Computed values

HISS + one-dimensional multiphonon theory with HSE06 coupling gives aluminum at the silicon position in 3C-carborundum (net spin 1 μB at charge 0 and 0 μB at charge -1) (remark: from an extrapolated curve; near or past the s-wave limit, so it only shows fast capture; such values missed their lab check badly, and real capture can be far faster) a direct multiphonon capture cross-section at 300 K (hole capture at charge -1) of 1.2e-12 cm².